DFT results

Compound & Space group & Method & Electric field gradient V_zz at Ca [×10²¹ V/m²] & Ca-site field-gradient asymmetry parameter & Ca NQCC (absolute value) [MHz] & Maximum calcium nuclear quadrupole resonance (NQR) frequency [MHz] & Electric field gradient V_zz at Y [×10²¹ V/m²] & Y-site field-gradient asymmetry parameter \\
\hline
CaY2Cu4Ga2 & #12 & r2SCAN meta-GGA & -2.38 & 0.09 & 2.34 & 0.502 & 4.31 & 0.65 \\